{"compound": "rhombohedral ordered Cd0.25Zn0.75Se0.75Te0.25", "space_group": "No. 160", "method": "PBEsol", "average electron effective mass [mₑ]": 0.08}
{"compound": "PbMoSe4", "space_group": "I41/a", "method": "evGW@r2SCAN", "theoretical smallest valence-to-conduction band gap at the same k-point [eV]": 1.012}
{"compound": "cubic PbS2", "space_group": "No. 227", "system": "on the lattice of SnS2", "method": "PBEsol", "DOS within ~0.4 eV of EF [states/eV per atom]": 0.497}
{"compound": "tetragonal ordered K0.5Rb1.5PtH2", "space_group": "No. 115", "method": "r2SCAN", "cell volume per atom [A^3/atom]": 26.0}
{"compound": "tetragonal Ga2AlSb3", "space_group": "No. 119", "system": "+1.2% uniaxial strain along [100]", "method": "r2SCAN", "cell volume per atom [A^3/atom]": 29.3}
{"compound": "trigonal TiVTaS6", "space_group": "No. 156", "method": "BEEF-vdW", "remark": "doubtful: it relaxed to a cell whose proportions differ from the given one's by over 8%", "magnetization M [μ_B/atom]": 0.11}
{"compound": "tetragonal CaGeP2", "space_group": "No. 122", "method": "HSE06", "theoretical band gap [eV]": 1.57}
{"compound": "orthorhombic WTa2Ru5", "space_group": "No. 42", "method": "HSE06", "DOS within ~0.2 eV of EF [states/eV per atom]": 0.586}
{"compound": "In4LaY", "space_group": "F-43m", "method": "PBEsol", "remark": "without LO-TO splitting", "highest phonon wavenumber at q = 0 (without LO–TO splitting) [1/cm]": 207}
{"compound": "tetragonal ordered In0.5Al0.25Ga0.25S", "space_group": "No. 121", "method": "HSE06", "remark": "without LO-TO splitting", "highest phonon wavenumber at q = 0 (without LO–TO splitting) [1/cm]": 483}
{"compound": "hexagonal Ta4Mo3", "space_group": "No. 191", "method": "HSE12", "remark": "doubtful: differences from other cells or methods may come from unequal k-meshes, smearings or other settings", "maximum zone-centre vibrational frequency of the computational cell [1/cm]": 318.6}
{"compound": "InSnS3", "space_group": "P-31m", "method": "r2SCAN+rVV10", "average electron effective mass [mₑ]": 0.18}